compound; space group; system; functional; remark; result
Ti4Mo3; -; (10-11) film, about 11 Å thick ({433} on the underlying cubic axes), with Hf for the outermost Ti; DFT (PBEsol); -; work function φ 3.17 eV
YInN2; Pmmm; -; EV93; -; calculated electronic band gap 1.01 eV
4H-SiC; P63mc; Mn substituting for Si (site 2 of 2), 1 in 16; DFT-LDA; doubtful: it includes the strain energy of another functional's geometry; ΔE_sub 3.50 eV
Au2CuAgIn4Te8; Amm2; -; r2SCAN meta-GGA; -; average volume per atom 32.7 Å3/atom
Y5Sc4In4; P-1; Zr substituting for Sc, 1 in 8; DFT (PBEsol); -; ΔE_sub 0.25 eV
CaCr2Se4; P2/m; -; GW (G₀W₀@r2SCAN); -; "calculated widest band gap in the vicinity of the Fermi level 1.658 eV; calculated energy of the lowest unoccupied state relative to the highest occupied state 1.658 eV"
CsMg2Zn2As3; P-4m2; neutral argon interstitial defect, 32-atom cell, from the pure elements; DFT (PBEsol); -; ΔEf 2.46 eV
Mg2Ag5Cu; Pbam; -; DFT (PBEsol); -; D(E) averaged from about 0.4 eV below to about 0.4 eV above EF 0.290 states/eV per atom
V4Mo3; R-3m; neutral molybdenum vacancy (next to 8 V), 28-atom cell; DFT (PBEsol); -; D(E) averaged from about 0.4 eV below to about 0.4 eV above EF 0.964 states/eV per atom
Ir4InSe8; F-43m; (001) surface, 15.9 Å film; HSE06 hybrid DFT; -; calculated electronic band gap 0.00 eV
(010)-oriented LaCu2F6 surface; C2/m; 8.1 Å film; DFT (PBEsol); -; surface energy per unit area 0.37 J/m^2
MgCd2Zn4Te7; R3m; neutral oxygen interstitial defect, 42-atom cell, from the pure elements; r2SCAN meta-GGA; -; ΔEf -0.50 eV